Computed values

According to DFT-r2SCAN, AgRuTi4 [#123] has a real part of the relative permittivity at 633 nm of 4.0 and an ε_2 at 633 nm of 33. At the DFT-r2SCAN level, BaAg2 [P6/mmm] shows a real part of the relative permittivity at 633 nm of -7.7 and an ε_2 at 633 nm of 12. According to DFT-r2SCAN, In8ZnSr2 [#123] has a real part of the relative permittivity at 633 nm of -22 and an ε_2 at 633 nm of 16. According to DFT-r2SCAN, Zn4MoNb [#216] has a real part of the relative permittivity at 633 nm of 9.5 and an ε_2 at 633 nm of 26. At the DFT-r2SCAN level, AlNi2Y2 [#15] shows a real part of the relative permittivity at 633 nm of -5.2 and an ε_2 at 633 nm of 18. According to DFT-r2SCAN, Al4Au3AgSr2 [#115] has a real part of the relative permittivity at 633 nm of -10 and an ε_2 at 633 nm of 15. At the DFT-r2SCAN level, Ni3Al2 [P4/mmm] shows a real part of the relative permittivity at 633 nm of -3.9 and an ε_2 at 633 nm of 12. According to DFT-r2SCAN, RuZnSn4 [I4/mcm] has a real part of the relative permittivity at 633 nm of 16 and an ε_2 at 633 nm of 34. According to DFT-r2SCAN, Bi4Pd5 [#87] has a real part of the relative permittivity at 633 nm of -7.9 and an ε_2 at 633 nm of 18. At the r2SCAN+rVV10 level, FeMnY2 [#160] shows a real part of the relative permittivity at 633 nm of 0.01 and an ε_2 at 633 nm of 16. At the r2SCAN+rVV10 level, Bi3Sb [#25] shows a real part of the relative permittivity at 633 nm of -19 and an ε_2 at 633 nm of 46. At the DFT-r2SCAN level, In5ZnMg6 [#10] shows a real part of the relative permittivity at 633 nm of -26 and an ε_2 at 633 nm of 36.